Simulation summary

1. low-density amorphous InGaZnO4 (4.75 g/cm³), Zn atom (bonded to 4 O; 3.19 Å from the defect) at interstitial H (charge -1; as a hydroxyl; nearest metals In at 2.5 Å, Zn at 2.5 Å, In at 2.8 Å, Ga at 2.9 Å and In at 3.0 Å): LAK on r2SCAN geometries (remark: such values missed their lab check; a learned potential made the glass; metals trap two of the electrons, and in HSE06 such forms are almost never as stable as charge +1; the sign means little, as η is near 1) ⁶⁷Zn NMR quadrupolar coupling parameter C_Q 18.1 MHz